Calculated properties

Compound; System; Functional; Remark; Result
hydroxylated monoclinic ZrO2(-111), with 4.5 bridging OH per nm²; reaction O-H* + WF6 → O-WF5* + HF (first ligand exchange), 1.33 nm² cell; r2SCAN+rVV10; other bonds change too; surface-normal dipole of the simulation cell at the TS minus that of the surface before reaction (positive outwards) -0.67 e Å
a-InGaZnO4 obtained at a quenching rate of 3 K ps⁻¹; "O atom (neighbours Ga at 1.82 Å (which has 4 O), In at 2.14 Å (6 O), In at 2.22 Å (5 O), In at 2.62 Å (5 O); 2.41 Å from the defect) at an O vacancy holding one H (charge +1; as H on metal; the missing O was bonded to 2 In and 1 Ga; nearest metals Ga at 1.8 Å, In at 2.0 Å, In at 2.4 Å, Zn at 3.2 Å and Zn at 3.3 Å)"; r2SCAN; "not checked against measurements; a learned potential made the glass; without the cell's charged background, about 0.2 eV higher per unit of positive charge; with the core hole its sign may differ"; "initial-state chemical shift of the O 1s binding energy from its mean in the defect-free film 0.52 eV; initial-state oxygen 1s core-electron binding energy minus that of the same atom without the defect 0.62 eV"
association complex formed by MoOF4 and AlCl3 in the gas phase before they exchange ligands to yield MoOClF3 and AlCl2F; singlet; ωB97X-D3(BJ); -; "distance between the Al and F atoms that become bonded in the reaction 1.90 Å; aluminum-fluorine bond order from Mayer analysis for the bond that the reaction forms 0.41"
hydroxylated α-Al2O3(0001), with 15.3 bridging OH per nm²; "band of the skeletal bend at Al bonded to six O (mixed with the Al-O stretch of OH bonded to two Al and Mo; Al-O stretch of O bonded to two Al and Mo; one mode per cell) at the reacting site after the step O-H* + O-MoF5* → (O)2MoF4* + HF (earlier: MoF6 binds at O-H and loses F as HF), 1.4 nm² cell"; r2SCAN+rVV10; "the product may have lower forms; less sure, as it couples to atoms that were held"; assigned motion's contribution to the vibrational band 21 %
2H-WS2; substitutional Au on the W site (Au(W)); r2SCAN+rVV10 with HSE06 band edges; unreliable, as a larger cell changes the relaxation energy greatly; lattice relaxation energy for electron capture by the 0 charge state 0.01 eV
one tantalum atom incorporated on the aluminum sublattice in the outermost plane of the aluminum-terminated (100) face of RuAl; -; BEEF-vdW on rescaled rev-vdW-DF2 geometries; the same calculation in rev-vdW-DF2 missed its lab check on pure metals; "reaction energy ΔE for host + Ta(s) → Ta-substituted host + Al(s) 1.01 eV; solute segregation energy (zero at the corresponding site 5.8 Å deep, negative where this site is more stable) 1.44 eV"
the gas-phase dissociative ionization e⁻ + BH2F → BH2 + F⁺ + 2 e⁻; -; PBE0-D3(BJ)//ωB97X-D3(BJ); not checked against measurements; reaction threshold energy from thermochemistry at 0 K 24.54 eV
Co substituting for Al at the Σ5 (210)[001] symmetric tilt grain boundary in L12 Al3Sc; 2.68 solute atoms per nm²; r2SCAN + Landauer transport; "this method missed its lab check on pure metals' clean boundaries; may not be converged"; "additional specific resistance due to the solute 1.05 fΩ m²; RA product 2.59 fΩ m²; R̄ 59.8 %; ballistic Landauer conductance per unit area 0.2314 ×10¹⁵ S/m²"
6-atom Mo cluster on the bare MgO(100) surface; lowest form found, unreacted with the surface; rev-vdW-DF2; the same calculation in r2SCAN+rVV10 missed its lab check; "E_b = [n E_adatom/slab − E_cluster/slab − (n − 1) E_slab]/n 3.52 eV; formation energy per atom relative to the bulk metal 2.64 eV; per-atom atomization energy of the supported cluster, to free atoms and the bare surface 4.12 eV; energy to split into supported clusters of 4 and 2 atoms 4.31 eV; energy to split into supported clusters of 3 and 3 atoms 5.61 eV"
layered Ruddlesden-Popper perovskite Sr4Zr3O10; stress-free, space group P21/c, the ideal Ruddlesden-Popper cell's axes a ≤ b; LDA; "this method missed its lab check; the Ruddlesden-Popper cell can't hold tilts that may lower it"; "unit cell parameter a 4.065 Å; unit-cell edge length b 4.065 Å; c 28.714 Å; V per formula unit 237.26 Å3"
gas-phase ion-pair formation e⁻ + CuCp(OH2) → CuCp⁻ + H2O⁺ + e⁻; -; B2GP-PLYP-D3(BJ)//ωB97X-D3(BJ); "not checked against measurements; a structure keeps a stray imaginary mode"; reaction threshold energy from thermochemistry at 0 K 12.56 eV
zincblende Al0.83Sc0.17N with 16.7% Lu cation substitution; stress-free, one quasi-random Al32Sc8Lu8N48 cell; r2SCAN+rVV10; -; "effective coordination of Al atoms 4.0; average bond length of Al 1.917 Å; effective coordination of Sc atoms 4.0; average bond length of Sc 2.074 Å; effective coordination of Lu atoms 4.0; average bond length of Lu 2.150 Å"
Ru at the coincidence interface of Cu(001) with TiN(001); most stable site, one solute atom per 0.83 nm², matched at 13:9 surface cells, rotated by 33.7°, TiN strained by 1.5% and 1.5%; r2SCAN; an idealized interface, with no sites tried inside the TiN; "solute-to-nearest-N distance for the Ru solute 1.99 Å; solute-to-nearest-Cu distance for the Ru solute 2.48 Å; solute-to-nearest-Ti distance for the Ru solute 2.73 Å; Ru solute charge from Bader analysis -0.22 e; Hirshfeld-partitioned magnetic moment of solute Ru 0.00 μ_B; Voronoi volume of the Ru solute 13.1 Å3"
La-doped tetragonal (P42/nmc) ZrO2 with La on 6.25% of cation sites and compensating vacancies on 1.56% of O sites; clamped to the polar phase's (001) plane at -1% biaxial strain, in its own lowest orientation, one quasi-random Zr30La2O63 cell; LDA; the same calculation in r2SCAN+rVV10 missed its lab check; "tr(ε^S)/3 (static, relative) 39.5; static ε^S_33 in the film frame, with the fourfold axis in the film plane 49.2; smallest principal component of the clamped static dielectric tensor 22.3; middle eigenvalue of the static dielectric tensor at fixed strain 45.1; highest principal static k value at fixed strain 51.2"
a free-standing (100) film of 8 cation layers cut from tetragonal (P42/nmc) Hf0.5Zr0.5O2; indexed on a 3.6 × 3.6 × 5.2 Å cell, Hf and Zr in alternate planes, at -1.5% biaxial strain, bare; LDA on r2SCAN+rVV10 geometries; "not checked against measurements; the film left that phase as it relaxed, and what it became depends on the search"; "(E_slab − N·E_bulk)/(2A), with E_bulk at the same strain as the slab 1.495 J/m²; E_rel (ref. bulk m-phase, P21/c, at zero strain) 495.1 meV per cation; magnitude of the vacuum potential step across the slab 0.00 eV"
HfF4 in amorphous form; reaction Hf* + F* + Zn(C2H5)2(g) → Hf(C2H5)* + ZnF(C2H5)(g) at a top Hf atom (originally bonded to 6 F), 1.39 nm² cell; rev-vdW-DF2//r2SCAN+rVV10; "not checked against measurements; one site of one small amorphous model"; ΔE_rxn for the ligand-uptake step 0.99 eV
pseudomorphic Ni/Au(110); -; RPBE; "the same calculation in r2SCAN+rVV10 missed its lab check on wetting; includes a change of the substrate itself; a form with a torn or sheared substrate is lower"; "differential formation energy per atom of monolayer 1, unstrained bulk metal reference (wetting if negative) 0.73 eV; first-monolayer wetting energy per unit area relative to the bulk metal (negative = wetting) 0.94 J/m²; energy released per atom on forming the first monolayer from free gas-phase atoms (positive if exothermic) 3.40 eV; subsurface burial energy of the first monolayer, per atom (negative if burial is favored) -0.15 eV"
gas-phase dissociative ionization e⁻ + Mo(NtBu)(OH)2 → Mo(OH)2⁺ + NtBu + 2 e⁻; -; B2GP-PLYP-D3(BJ)//ωB97X-D3(BJ); "not checked against measurements; a ground state's spin is unsure"; reaction threshold energy from thermochemistry at 0 K 12.21 eV
the transition state for diffusion of S into the Rh(111) surface; 1.8 S atoms/nm², between its most stable site on the surface and that up to 2.15 Å deep; rev-vdW-DF2; the saddle leads to a state with a displaced host atom; "S z-coordinate relative to the top atoms of the clean slab (positive towards vacuum) 0.43 Å; d_min(S–Rh) 2.08 Å; AIM atomic charge q_S -0.24 e"
AlCpCl adsorbed on Al/Co-terminated CoAl(110); -; rev-vdW-DF2; this method missed its lab check; formation energy (reference phases: Al(s), CH4(g), HCl(g), H2(g)) 1.84 eV
clean Ru(0001) surface; "surface Ru atom (bonded to H and 9 Ru; level with the adsorbate-free surface's top heavy atom; one of 2 alike) beside reacted SiH2(NHtBu)2 (split into C8H21N2Si (on Ru) and H (on Ru)), coverage 0.63 per nm²"; PBEsol ΔSCF on r2SCAN+rVV10 geometries; "its lab check passed, but had no case like this; other products may be lower"; "Ru 3d5/2 XPS peak position on a Fermi-referenced binding-energy scale calibrated with one measured line 279.68 eV; ruthenium 3d5/2 core-electron binding energy shift (ΔCEBE) from the same level in the substrate -0.31 eV"
a-InGaZnO (In:Ga:Zn = 2:1:1); "O atom (bonded to 2 In and 1 Ga; 3.22 Å from the defect) at an O vacancy (charge +2; the missing O was bonded to 1 In and 2 Ga; nearest metals In at 2.0 Å, Ga at 2.6 Å, Ga at 2.7 Å, Zn at 3.1 Å and Zn at 3.3 Å)"; HSE06 on r2SCAN geometries; "such values missed their lab check; a learned potential made the glass"; C_Q(¹⁷O) 6.34 MHz
substitutional Cl at the Ir site 3.5 Å below the Si-terminated IrSi(011) surface; axes b < a < c, Cl relaxes off the site; RPBE on rescaled rev-vdW-DF2 geometries; "the same calculation in rev-vdW-DF2 missed its lab check on pure metals; a whole plane shifted sideways, so it may depend on the slab's size"; Cl-for-Ir substitutional energy with μ(Cl) = E(HCl, gas) − ½E(H2, gas) and μ(Ir) = E(solid Ir) per atom 4.11 eV
gaseous Ru(allyl)Br(CO)3⁺; doublet, cation of: (allyl)bromotricarbonylruthenium; ωB97X-D3(BJ); -; "Hirshfeld atomic charge of Ru 0.37 e; allyl Hirshfeld charge 0.25 e; Hirshfeld atomic charge of Br -0.05 e; lowest sum of C and O Hirshfeld charges within one carbonyl ligand 0.14 e; Hirshfeld charge of the most positive CO ligand 0.15 e; Hirshfeld spin population on the Ru atom 0.48"